Calculated properties

We ran r2SCAN+rVV10 on bare 2×2-reconstructed Si(111) containing adatoms and rest atoms, following iodine adsorption to 11.7 × 10¹⁴ cm⁻² (1.53 nm² supercell) (remark: a rebuilt layer, which a real surface needn't reach; from a provisional projection) and found that its mean I-Si ICOHP (added I bonded to 1 Si) is -5.11 eV and its mean I-Si bond order ICOBI (added I bonded to 1 Si) is 0.91.